Simulation summary

According to r2SCAN ΔSCF on r2SCAN+rVV10 geometries, a P atom (bonded to 3 H, and to Mo of the surface) of intact adsorbed PH3 on Mo(110) with one threefold-site O atom per two top-layer Mo atoms (2×1 periodicity) (at a coverage of 0.89/nm²) (remark: its lab check passed, but had no case like this) has a core-level P 2p3/2 binding energy (from the Fermi level, calibrated to one measured line) of 130.76 eV. According to PBEsol ΔSCF on r2SCAN+rVV10 geometries, a surface P atom (bonded to 3 In, and to F of the adsorbate; 0.4 Å below the adsorbate-free surface's top heavy atom) beside reacted F2 (split into F (on P) and F (on In)) on clean (110) surface of InP (at a coverage of 0.68/nm²) (remark: its lab check passed, but had no case like this; other products may be lower) has a core-level P 2p3/2 binding energy (from the vacuum level of the adsorbate-free surface, calibrated to one measured line) of 135.32 eV and a core-level P 2p3/2 binding-energy shift (relative to the substrate's own line) of 1.81 eV.